formula, theory, remark, energy of the defect at the boundary minus that of the same defect in bulk TaN [eV]
diffusion of the interstitial Cu along the Σ13 (31-40) twin boundary in WC-type TaN, RPBE, not checked against measurements, -5.42